compound, space group, case, functional, result
SrCaZnP2, "Cmc21, No. 36", -, r2SCAN meta-GGA, C11 137 GPa; C12 29.0 GPa; C13 22.6 GPa; C22 57.1 GPa; C23 31.0 GPa; C33 69.9 GPa
C2H10Li2N2O8S2, "C2/c, No. 15", -, r2SCAN+rVV10, Li phonon band center 435 cm^-1; C phonon band center 820 cm^-1; O phonon band center 500 cm^-1; N phonon band center 726 cm^-1; H phonon band center 1774 cm^-1; S phonon band center 677 cm^-1
CaMn4Al8, "I4/mmm, No. 139", -, r2SCAN meta-GGA, per-axis rms displacement of Ca atoms from equilibrium at 298 K 0.083 Å; per-axis rms displacement of Mn atoms from equilibrium at 298 K 0.070 Å; per-axis rms displacement of Al atoms from equilibrium at 298 K 0.083 Å
NbS2Br2, C2/m, at 600 K, r2SCAN+rVV10, median mean free path of heat-carrying phonons 22 nm; v_median of heat-carrying phonons 2.4 km/s; κ-weighted median phonon relaxation time 8.0 ps